Simulation summary

| Crystal | Case | Theory | Remark | Result |
|---|---|---|---|---|
| initially bare amorphous InGaZnO4, after replacing 3.4 O per nm² by 2 Br each | reaction O(surface) + 2 HBr(g) → 2 Br(surface) + H2O(g), 1.16 nm² cell | r2SCAN+rVV10 | not checked against measurements; a rebuilt layer, which a real surface needn't reach; one patch of a glass that a learned potential made | mean reaction energy (from zero up to this coverage) -2.88 eV; mean reaction energy (from 1.7 per nm² up to this coverage) -2.56 eV |
| alpha-cristobalite SiO2(101) bearing 4.9 × 10¹⁴ F atoms/cm², after subsequent adsorption of 4.9 × 10¹⁴ HF molecules/cm² | reaction HF(g) → HF(surface, split or whole), 1.63 nm² cell | r2SCAN+rVV10 | not checked against measurements; a rebuilt layer, which a real surface needn't reach | mean reaction energy (from zero up to this coverage) -0.62 eV; mean reaction energy (from 3.7 per nm² up to this coverage) -0.76 eV |
| originally bare MgO(100) in which 8.5 O per nm² were replaced by 2 F apiece | reaction O(surface) + 2 HF(g) → 2 F(surface) + H2O(g), 1.41 nm² cell | HSE06//r2SCAN+rVV10 | not checked against measurements; a rebuilt layer, which a real surface needn't reach | mean reaction energy (from zero up to this coverage) -2.20 eV; mean reaction energy (from 5.7 per nm² up to this coverage) -2.15 eV |
| Cl/Ag(111) with 10.4 Cl atoms nm⁻² adsorbed on the originally clean surface | reaction HCl(g) → Cl(surface) + 1/2 H2(g), 0.86 nm² cell | rev-vdW-DF2//r2SCAN+rVV10 | r2SCAN+rVV10 missed its lab check; a rebuilt layer, which a real surface needn't reach | mean reaction energy (from zero up to this coverage) -0.44 eV |
| initially bare Ge(100), with buckled dimers (p(2×2)), after adsorbing 9.4 H per nm² | reaction 1/2 H2(g) → H(surface), 1.28 nm² cell | r2SCAN+rVV10 | this method missed its lab check on metals; a rebuilt layer, which a real surface needn't reach | mean reaction energy (from zero up to this coverage) -0.44 eV; mean reaction energy (from 7.8 per nm² up to this coverage) -0.02 eV |
| initially bare Si0.5Ge0.5(100), with buckled dimers (p(2×2)), after adsorbing 0.8 HF per nm² | reaction HF(g) → HF(surface, split or whole), 1.23 nm² cell | (RPA+rSE)@PBEsol//r2SCAN+rVV10 | r2SCAN+rVV10 missed its lab check on metals; one random arrangement of the alloy | mean reaction energy (from zero up to this coverage) -2.71 eV |
| initially bare Al(110), after adsorbing 13.3 I per nm² | reaction 1/2 I2(g) → I(surface), 0.90 nm² cell | r2SCAN+rVV10 | this method missed its lab check; a rebuilt layer, which a real surface needn't reach | mean reaction energy (from zero up to this coverage) -1.21 eV; mean reaction energy (from 8.9 per nm² up to this coverage) -0.54 eV |
| initially clean NiAl(110) after adsorption of 13.0 O atoms per nm² | reaction H2O(g) → O(surface) + H2(g), 0.92 nm² cell | rev-vdW-DF2//r2SCAN+rVV10 | r2SCAN+rVV10 missed its lab check; a rebuilt layer, which a real surface needn't reach; r2SCAN+rVV10's magnetism here may be an artefact | mean reaction energy (from zero up to this coverage) -1.51 eV |
| Br/Pt(111) with 11.2 Br atoms nm⁻² adsorbed on the originally clean surface | reaction 1/2 Br2(g) → Br(surface), 0.80 nm² cell | RPBE//r2SCAN+rVV10 | r2SCAN+rVV10 missed its lab check; a rebuilt layer, which a real surface needn't reach; r2SCAN+rVV10's magnetism here may be an artefact | mean reaction energy (from zero up to this coverage) -0.53 eV; mean reaction energy (from 7.5 per nm² up to this coverage) -0.11 eV |
| rearranged form of fluorinated β-Ga2O3(010), with terminal F and bridging F, after adsorbing 0.7 HF per nm² | reaction HF(g) → HF(surface, split or whole), 1.37 nm² cell | RPBE//r2SCAN+rVV10 | not checked against measurements; a rebuilt layer, which a real surface needn't reach | mean reaction energy (from zero up to this coverage) -0.33 eV |
| monolayer MoS2 with 5.7 S per nm² replaced by Cl | reaction S(surface) + 1/2 Cl2(g) → Cl(surface) + 1/2 S2(g), 1.40 nm² cell | HSE06//r2SCAN+rVV10 | not checked against measurements; a rebuilt layer, which a real surface needn't reach | mean reaction energy (from zero up to this coverage) 1.51 eV |
| rearranged configuration of F-bearing a-HfO2 after F-for-O substitution (2.5 O nm⁻², 2 F per O) | reaction O(surface) + 2 HF(g) → 2 F(surface) + H2O(g), 1.20 nm² cell | r2SCAN+rVV10 | not checked against measurements; a rebuilt layer, which a real surface needn't reach; one patch of a glass that a learned potential made; the slab may be too thin | mean reaction energy (from zero up to this coverage) -1.69 eV; mean reaction energy (from 1.7 per nm² up to this coverage) -1.69 eV |
| GaN (0001) face bearing H2O on one in four first-layer Ga atoms and OH on all the others, once F has displaced 5.7 OH/nm² | reaction OH(surface) + HF(g) → F(surface) + H2O(g), 1.05 nm² cell | rev-vdW-DF2//r2SCAN+rVV10 | not checked against measurements; the polar slab has an unscreened field; the starting surface has a lower form | mean reaction energy (from zero up to this coverage) -0.23 eV; mean reaction energy (from 2.9 per nm² up to this coverage) -0.18 eV |
| rearranged form of amorphous Si3N4 with F and NH, after replacing 5.2 N per nm² by 3 F each | reaction N(surface) + 3 HF(g) → 3 F(surface) + NH3(g), 1.16 nm² cell | rev-vdW-DF2//r2SCAN+rVV10 | not checked against measurements; a rebuilt layer, which a real surface needn't reach; its edge-sharing tetrahedra may be unusually reactive; one patch of a glass that a learned potential made | mean reaction energy (from zero up to this coverage) -3.08 eV; mean reaction energy (from 3.4 per nm² up to this coverage) -2.14 eV |
| N/Mo(100) with 10.1 N atoms nm⁻² adsorbed on the originally clean surface | reaction 1/2 N2(g) → N(surface), 0.79 nm² cell | rev-vdW-DF2//r2SCAN+rVV10 | r2SCAN+rVV10 missed its lab check; a rebuilt layer, which a real surface needn't reach; r2SCAN+rVV10's magnetism here may be an artefact | mean reaction energy (from zero up to this coverage) -2.04 eV; mean reaction energy (from 7.6 per nm² up to this coverage) -1.87 eV |
| initially clean InP(110) after adsorption of 16.3 F atoms per nm² | reaction HF(g) → F(surface) + 1/2 H2(g), 1.47 nm² cell | RPBE//r2SCAN+rVV10 | r2SCAN+rVV10 missed its lab check on metals; a rebuilt layer, which a real surface needn't reach | mean reaction energy (from zero up to this coverage) -0.34 eV |
| partially F-substituted Si(100)-(2×1):Cl (one Cl per dimer atom, 6.8 Cl nm⁻² exchanged for F) | reaction Cl(surface) + HF(g) → F(surface) + HCl(g), 1.18 nm² cell | r2SCAN+rVV10 | this method missed its lab check on metals | mean reaction energy (from zero up to this coverage) -0.17 eV; mean reaction energy (from 5.1 per nm² up to this coverage) -0.17 eV |
| hydroxylated monoclinic ZrO2(-111) surface bearing 4.5 bridging OH/nm², after 3.0 OH/nm² were substituted by Cl | reaction OH(surface) + HCl(g) → Cl(surface) + H2O(g), 1.33 nm² cell | r2SCAN+rVV10 | not checked against measurements | mean reaction energy (from zero up to this coverage) -0.49 eV; mean reaction energy (from 1.5 per nm² up to this coverage) -0.35 eV |
| TiN(111), with a full layer of O in the places of the next N, after adsorbing 19.4 Cl per nm² | reaction Cl(g) → Cl(surface), 0.93 nm² cell | RPBE//r2SCAN+rVV10 | not checked against measurements; a rebuilt layer, which a real surface needn't reach | mean reaction energy (from zero up to this coverage) -2.18 eV |
| initially bare bixbyite In2O3(111), after adsorbing 6.8 H per nm² | reaction 1/2 H2(g) → H(surface), 1.78 nm² cell | RPBE//r2SCAN+rVV10 | not checked against measurements; a rebuilt layer, which a real surface needn't reach; electrons probably enter the slab's conduction band, so it's sensitive to the cell and method | mean reaction energy (from zero up to this coverage) -0.12 eV; mean reaction energy (from 4.5 per nm² up to this coverage) 0.13 eV |
| hydroxylated bixbyite Y2O3(111), with 3.1 bridging OH per nm², after adsorbing 4.1 HF per nm² | reaction HF(g) → HF(surface, split or whole), 1.94 nm² cell | RPBE//r2SCAN+rVV10 | not checked against measurements | mean reaction energy (from zero up to this coverage) -1.54 eV; mean reaction energy (from 3.1 per nm² up to this coverage) -1.45 eV |
| hydroxylated anatase TiO2(001), with 4.7 terminal OH per nm², after replacing 3.1 OH per nm² by Cl | reaction OH(surface) + 1/2 Cl2(g) → Cl(surface) + 1/2 O2(g) + 1/2 H2(g), 1.28 nm² cell | HSE06//r2SCAN+rVV10 | not checked against measurements | mean reaction energy (from zero up to this coverage) 1.64 eV |
| fluorinated wurtzite ZnO(0001), with 5.6 bridging F per nm², after replacing 2.8 O per nm² by 2 F each | reaction O(surface) + 2 HF(g) → 2 F(surface) + H2O(g), 1.08 nm² cell | rev-vdW-DF2//r2SCAN+rVV10 | not checked against measurements; a rebuilt layer, which a real surface needn't reach; the polar slab has an unscreened field | mean reaction energy (from zero up to this coverage) -1.49 eV; mean reaction energy (from 1.9 per nm² up to this coverage) -1.46 eV |
| Cl/Ru(0001) with 11.9 Cl atoms nm⁻² adsorbed on the originally clean surface | reaction 1/2 Cl2(g) → Cl(surface), 0.76 nm² cell | rev-vdW-DF2//r2SCAN+rVV10 | r2SCAN+rVV10 missed its lab check | mean reaction energy (from zero up to this coverage) -1.84 eV; mean reaction energy (from 7.9 per nm² up to this coverage) -1.05 eV |